Calculated properties

formula, space group, system, method, result, experimental value
CuAu-ordered CuGaSe2, -, -, r²SCAN, calculated density 5.55 g/cm^3; energy above the lowest-energy combination of other phases 11 meV/atom; E_coh 3.51 eV/atom, "CuGaSe2 (I-42d): cohesive energy 3.456 eV per atom (heat of atomization); CuGaSe2 (chalcopyrite, I-42d): density 5.56 g/cm³"
Sr4Nb5O15, C2/m, -, r²SCAN, calculated density 5.45 g/cm^3; energy above the lowest-energy combination of other phases 1 meV/atom; E_coh 6.54 eV/atom; density of states at the Fermi energy 0.21 per eV per atom, -
monoclinic Au1 In1 Mo1 S4, #3, -, r2SCAN+rVV10, calculated density 5.99 g/cm^3; energy above the lowest-energy combination of other phases 59 meV/atom; E_coh 4.20 eV/atom, -
monoclinic Au1 Pd1 Pt2, #10, -, r²SCAN, calculated density 18.36 g/cm^3; energy above the lowest-energy combination of other phases 42 meV/atom; E_coh 4.73 eV/atom; density of states at the Fermi energy 1.19 per eV per atom, -
orthorhombic Ni3 S4 Zn1, #31, -, r2SCAN+rVV10, calculated density 5.05 g/cm^3; energy above the lowest-energy combination of other phases 32 meV/atom; E_coh 4.18 eV/atom, -
ScIr2O7, P21/c, no spin, r2SCAN+rVV10, calculated density 8.06 g/cm^3; E_coh 5.40 eV/atom; density of states at the Fermi energy 0.485 per eV per atom, -
monoclinic Br6 Ga1 Ho1, #12, -, r2SCAN+rVV10, calculated density 4.44 g/cm^3; energy above the lowest-energy combination of other phases 8 meV/atom, -
rhombohedral O6 Pb2 Sb1 Sc1, #146, -, r²SCAN, calculated density 8.36 g/cm^3; E_coh 4.98 eV/atom, -
monoclinic Cu1 O4 Sc2, #14, -, r²SCAN, calculated density 4.50 g/cm^3; energy above the lowest-energy combination of other phases 63 meV/atom; E_coh 6.24 eV/atom, -
tetragonal Ga2 Mn1 P4 Zn2, #113, -, r2SCAN+rVV10, calculated density 4.44 g/cm^3; energy above the lowest-energy combination of other phases 13 meV/atom; E_coh 3.43 eV/atom, -
orthorhombic In3 Mo4 N8, #51, -, r²SCAN, calculated density 8.13 g/cm^3; E_coh 4.79 eV/atom; density of states at the Fermi energy 0.157 per eV per atom, -
Bi2IrTe5, I4/mmm, -, r2SCAN+rVV10, calculated density 8.86 g/cm^3; energy above the lowest-energy combination of other phases 297 meV/atom; E_coh 3.15 eV/atom; density of states at the Fermi energy 0.38 per eV per atom, -
triclinic Ca1 Co1 Cr1 Se6 V1, #1, -, r²SCAN, calculated density 5.38 g/cm^3; energy above the lowest-energy combination of other phases 75 meV/atom; E_coh 3.97 eV/atom; density of states at the Fermi energy 0.24 per eV per atom, -
tetragonal Co1 Ni1 Te3, #141, -, r2SCAN+rVV10, calculated density 7.60 g/cm^3; energy above the lowest-energy combination of other phases 15 meV/atom; E_coh 3.68 eV/atom; density of states at the Fermi energy 0.44 per eV per atom, -
γ-Ti3O5, -, -, r2SCAN+U, calculated density 4.26 g/cm^3; energy above the lowest-energy combination of other phases 14 meV/atom, "density 4.35 g/cm³ (γ, monoclinic, X-ray density)"
monoclinic Cl7 Fr1 W1, #4, -, r²SCAN, calculated density 3.77 g/cm^3; energy above the lowest-energy combination of other phases 21 meV/atom, -